Computed values

compound, space group, case, method, remark, result
Ba2AlSbO6, Fm-3m, negative charge carriers (e⁻), HSE06 with spin–orbit coupling, -, highest power factor over relaxation time (300 K) 2.2 ×10¹⁰ W/(m K² s); highest power factor over relaxation time (600 K) 6.0 ×10¹⁰ W/(m K² s); highest power factor over relaxation time (900 K) 11 ×10¹⁰ W/(m K² s)
CaV2O2F8, C2/m, holes, r2SCAN with spin–orbit coupling, -, highest power factor over relaxation time (300 K) 17 ×10¹⁰ W/(m K² s); highest power factor over relaxation time (600 K) 22 ×10¹⁰ W/(m K² s); highest power factor over relaxation time (900 K) 21 ×10¹⁰ W/(m K² s)
SrGa2Te4, I422, holes, r2SCAN with spin–orbit coupling, "The undoped crystal's own electrons and holes change the coefficient by 10 μV/K or more up to 10¹⁸ per cm³ at 600 K and up to 10¹⁹ at 900 K, and the second set's often at heavier doping and lower temperature too. Those values, of which some even have their sign reversed, hang on the gap, and on giving electrons and holes the same relaxation time. r2SCAN usually makes a gap too narrow. HSE06 gives these bands a gap of 0.71 eV", "highest power factor over relaxation time (with a coefficient of at least 100 microvolt per K, 300 K) 4.9 ×10¹⁰ W/(m K² s); highest power factor over relaxation time (with a coefficient of at least 100 microvolt per K, 600 K) 19 ×10¹⁰ W/(m K² s)"
ZnSeO3, Pnma, holes, HSE06 with spin–orbit coupling, -, highest power factor over relaxation time (300 K) 11 ×10¹⁰ W/(m K² s); highest power factor over relaxation time (600 K) 27 ×10¹⁰ W/(m K² s); highest power factor over relaxation time (900 K) 37 ×10¹⁰ W/(m K² s)
Ag2PtF6, R-3, negative charge carriers (e⁻), r2SCAN with spin–orbit coupling, "The electrons are so heavy that they may hop rather than move in bands, which the calculation assumes", highest power factor over relaxation time (300 K) 15 ×10¹⁰ W/(m K² s); highest power factor over relaxation time (600 K) 14 ×10¹⁰ W/(m K² s); highest power factor over relaxation time (900 K) 12 ×10¹⁰ W/(m K² s)
BaTaO2N, P4/mmm, holes, r2SCAN with spin–orbit coupling, "The undoped crystal's own electrons and holes change the coefficient by 10 μV/K or more up to 10¹⁹ per cm³ at 900 K, and the second set's often at heavier doping and lower temperature too. Those values hang on the gap, and on giving electrons and holes the same relaxation time. r2SCAN usually makes a gap too narrow. HSE06 gives these bands a gap of 1.43 eV", "highest power factor over relaxation time (with a coefficient of at least 100 microvolt per K, 300 K) 7.7 ×10¹⁰ W/(m K² s)"
Li4Sr3Si2N6, C2/m, negative charge carriers (e⁻), HSE06 with spin–orbit coupling, -, highest power factor over relaxation time (300 K) 6.9 ×10¹⁰ W/(m K² s); highest power factor over relaxation time (600 K) 17 ×10¹⁰ W/(m K² s); highest power factor over relaxation time (900 K) 30 ×10¹⁰ W/(m K² s)
ordered Ga0.75Al0.25Sb, P-43m, negative charge carriers (e⁻), r2SCAN with spin–orbit coupling, "The undoped crystal's own electrons and holes change the coefficient by 10 μV/K or more up to 10¹⁸ per cm³ at 600 K and up to 10¹⁹ at 900 K, and the second set's often at heavier doping and lower temperature too. Those values hang on the gap, and on giving electrons and holes the same relaxation time. r2SCAN usually makes a gap too narrow. HSE06 gives these bands a gap of 0.83 eV", "highest power factor over relaxation time (with a coefficient of at least 100 microvolt per K, 300 K) 6.6 ×10¹⁰ W/(m K² s); highest power factor over relaxation time (with a coefficient of at least 100 microvolt per K, 600 K) 25 ×10¹⁰ W/(m K² s); highest power factor over relaxation time (with a coefficient of at least 100 microvolt per K, 900 K) 80 ×10¹⁰ W/(m K² s)"
luzonite-type In0.25Ga0.75P, -, holes, HSE06 with spin–orbit coupling, -, highest power factor over relaxation time (300 K) 14 ×10¹⁰ W/(m K² s); highest power factor over relaxation time (600 K) 43 ×10¹⁰ W/(m K² s); highest power factor over relaxation time (900 K) 78 ×10¹⁰ W/(m K² s)
Cs2RbBiF6, Fm-3m, holes, r2SCAN with spin–orbit coupling, -, highest power factor over relaxation time (300 K) 15 ×10¹⁰ W/(m K² s); highest power factor over relaxation time (600 K) 17 ×10¹⁰ W/(m K² s); highest power factor over relaxation time (900 K) 14 ×10¹⁰ W/(m K² s)
Ag2Al2Te3Se, C2, holes, r2SCAN with spin–orbit coupling, -, "highest power factor over relaxation time (with a coefficient of at least 100 microvolt per K, 300 K) 5.5 ×10¹⁰ W/(m K² s)"
K2LiAlP2, Ibam, holes, HSE06 with spin–orbit coupling, -, highest power factor over relaxation time (300 K) 9.0 ×10¹⁰ W/(m K² s); highest power factor over relaxation time (600 K) 20 ×10¹⁰ W/(m K² s); highest power factor over relaxation time (900 K) 31 ×10¹⁰ W/(m K² s)
NbFeSb, F-43m, electrons, r2SCAN with spin–orbit coupling, "The undoped crystal's own electrons and holes change the coefficient by 10 μV/K or more up to 10¹⁸ per cm³ at 600 K and up to 10¹⁹ at 900 K, and the second set's often at heavier doping and lower temperature too. Those values hang on the gap, and on giving electrons and holes the same relaxation time. HSE06 gives these bands a gap of 1.25 eV", highest power factor over relaxation time (300 K) 7.6 ×10¹⁰ W/(m K² s); highest power factor over relaxation time (600 K) 21 ×10¹⁰ W/(m K² s); highest power factor over relaxation time (900 K) 36 ×10¹⁰ W/(m K² s)
Na2MgB4N4H20, I4_1/a, holes, r2SCAN with spin–orbit coupling, "The holes are so heavy that they may hop rather than move in bands, which the calculation assumes", highest power factor over relaxation time (300 K) 10 ×10¹⁰ W/(m K² s); highest power factor over relaxation time (600 K) 13 ×10¹⁰ W/(m K² s); highest power factor over relaxation time (900 K) 12 ×10¹⁰ W/(m K² s)
Pt5InP, P4/mmm, holes, r2SCAN with spin–orbit coupling, "The undoped crystal's own electrons and holes change the coefficient by 10 μV/K or more up to 10²⁰ per cm³ at 300 K, up to 10²¹ at 600 K and up to 10²¹ at 900 K, and the second set's often at heavier doping and lower temperature too. Those values, of which some even have their sign reversed, hang on the overlap, and on giving electrons and holes the same relaxation time. r2SCAN can close a real gap. HSE06 gives these bands no gap", highest power factor over relaxation time (300 K) 0.15 ×10¹⁰ W/(m K² s); highest power factor over relaxation time (600 K) 0.19 ×10¹⁰ W/(m K² s); highest power factor over relaxation time (900 K) 0.011 ×10¹⁰ W/(m K² s)
GaSiO3, P-31m, holes, HSE06 with spin–orbit coupling, -, "highest power factor over relaxation time (with a coefficient of at least 100 microvolt per K, 300 K) 5.0 ×10¹⁰ W/(m K² s); highest power factor over relaxation time (with a coefficient of at least 100 microvolt per K, 600 K) 27 ×10¹⁰ W/(m K² s)"